DFT results

Calculations on Y₄In₂O (space group P2₁/m) (under biaxial strain of +2% in the (001) plane) with r2SCAN meta-GGA yield a cell parameter a of 6.491 Å, a b lattice parameter of 6.995 Å, a lattice constant c of 9.033 Å, a D_calc of 5.275 g/cm³, a mean nearest-neighbour distance of 2.477 Å and a shortest Y nearest-neighbour distance of 2.197 Å.
Calculations on Nb₃Sb₂ (space group R3̄m) with r2SCAN meta-GGA yield a cell parameter a of 5.850 Å, a lattice constant c of 21.67 Å, a D_calc of 8.104 g/cm³, a mean nearest-neighbour distance of 2.874 Å, a shortest Sb nearest-neighbour distance of 2.878 Å and a longest center-to-vertex distance in the Sb coordination polyhedron of 3.001 Å.